Simulation summary

crystal; space group; system; theory; remark; defect formation energy [eV]
PbFCl-type CaFBr; P4/nmm; neutral Br vacancy, 24-atom cell, from the pure elements; PBEsol+D3; doubtful: it includes the strain energy of another functional's geometry; 5.20
orthorhombic Si2SnGeO8; Cmm2; neutral vacancy on the silicon sublattice (site 1 of 2), 24-atom supercell, referenced to the pure elements; r²SCAN; -; 14.55
monoclinic SnSi5C6; Cm; neutral vacancy on the carbon sublattice (site 3 of 6), 36-atom supercell, referenced to the pure elements; r²SCAN; -; 4.84
TaRu3; Pm-3m; neutral Ta vacancy, 32-atom cell, Ta-rich; PBE; doubtful: it includes the strain energy of another functional's geometry; 3.95
willemite-II Si3N4; -; neutral vacancy on the nitrogen sublattice, N-rich limit, 28-atom supercell; PBE; -; 5.16
ZB InP; -; neutral vacancy on the phosphorus sublattice, In-rich limit, 32-atom supercell; RPBE; doubtful: it includes the strain energy of another functional's geometry; 1.67
cubic CdO; Fm-3m; neutral interstitial copper atom, O-rich limit, 32-atom supercell; r²SCAN; -; 3.01
rhombohedral ScGa3O6; R3; neutral scandium antisite on the gallium site (site 3 of 3), 40-atom supercell, referenced to the pure elements; PET-OMat-S (machine-learned potential); -; -4.09
hexagonal TaNb2N3; P-6m2; neutral interstitial carbon atom, 24-atom supercell, referenced to the pure elements; PBEsol; -; 5.82
trigonal CdHgZn2S4; P3m1; neutral vacancy on the zinc sublattice (site 1 of 2), (0001) biaxial strain ε = +2.4%, 32-atom cell, relative to the pure elements; MACE-MPA-0 (machine-learned potential); -; 3.04
hexagonal WMoS2Te2; P-6m2; neutral interstitial hydrogen atom, 24-atom supercell, referenced to the pure elements; rev-vdW-DF2; -; 0.20
monoclinic HfZr7N8; C2/m; neutral interstitial hydrogen atom, 32-atom supercell, referenced to the pure elements; r²SCAN; -; 1.33
trigonal Sn4Ge7Si; P3m1; neutral germanium antisite on the tin site (site 1 of 4), 36-atom supercell, referenced to the pure elements; MS2; doubtful: it includes the strain energy of another functional's geometry; -0.07
Au3In; Pmmn; neutral Au vacancy (site 1 of 2), 32-atom cell, Au-rich; LDA; doubtful: it includes the strain energy of another functional's geometry; 0.84
orthorhombic HInO2; Pmn21; neutral vacancy on the hydrogen sublattice, 32-atom supercell, referenced to the pure elements; SevenNet-l3i5+D3(BJ) (machine-learned potential); -; 3.00
SnBiSbTe4; -; neutral vacancy on the tellurium sublattice (next to 3 Sb and 3 Sn) in a sheet, 28-atom supercell, referenced to the pure elements; SevenNet-0 (machine-learned potential); -; 1.16
orthorhombic NiCu3Al4; Pmmm; neutral vacancy on the copper sublattice (8-fold site), 32-atom supercell, referenced to the pure elements; r²SCAN; doubtful: it includes the strain energy of another functional's geometry; 0.19
orthorhombic RhPtO4; Cmmm; neutral rhodium antisite on the platinum site, 24-atom supercell, referenced to the pure elements; LDA; doubtful: it includes the strain energy of another functional's geometry; -1.15
rock-salt ScP; Fm-3m; neutral P vacancy, 32-atom cell, Sc-rich; PBE; -; -0.23
LaYAl2O6; R32; neutral Al-on-Y antisite, 40-atom cell, from the pure elements; PBE; doubtful: it includes the strain energy of another functional's geometry; 4.01
CuPt-ordered Ga2PAs; R3m; neutral vacancy on the arsenic sublattice, 28-atom supercell, referenced to the pure elements; LDA; doubtful: it includes the strain energy of another functional's geometry; 3.35
trigonal TaMo2CrN4; P3m1; neutral tantalum antisite on the chromium site, 32-atom supercell, referenced to the pure elements; PBEsol; doubtful; -0.94
trigonal GaAlN2; P3m1; neutral vacancy on the aluminum sublattice, 36-atom supercell, referenced to the pure elements; MACE-MPA-0 (machine-learned potential); -; 8.32
SnGe9; Cm; neutral Ge vacancy (site 7 of 9), 30-atom cell, Sn-rich; PBE; doubtful; 1.80
Ge3Si2C; Cm; neutral Ge vacancy (site 2 of 6), 36-atom cell, from the pure elements; PBE; doubtful: it includes the strain energy of another functional's geometry; 0.77
tetragonal Fe; I4/mmm; neutral native iron interstitial, 32-atom supercell, referenced to the pure elements; PET-OMat-S (machine-learned potential); doubtful; 4.39
Au6Cu; R-3m; neutral Au interstitial, 28-atom cell, Cu-rich; PET-MAD-S 1.6 (machine-learned potential); -; 2.45
orthorhombic MgAl2; Cmcm; neutral vacancy on the aluminum sublattice (next to 8 Al and 4 Mg), Al-rich limit, 36-atom supercell; PBE; -; 0.68
tetragonal NbW2Mo2; I4mm; neutral vacancy on the tungsten sublattice (14-fold site), 25-atom supercell, referenced to the pure elements; PBE; -; 3.43
stishovite (SiO2); P42/mnm; neutral Si vacancy, 24-atom cell, Si-rich; LDA; -; 14.89
trigonal VTaNbC3; P3m1; neutral vanadium antisite on the niobium site, 24-atom supercell, referenced to the pure elements; r²SCAN; -; 0.34
trigonal Hf2ZrC3; P-3m1; neutral vacancy on the zirconium sublattice, 24-atom supercell, referenced to the pure elements; r²SCAN+SOC; doubtful: it includes the strain energy of another functional's geometry; 9.68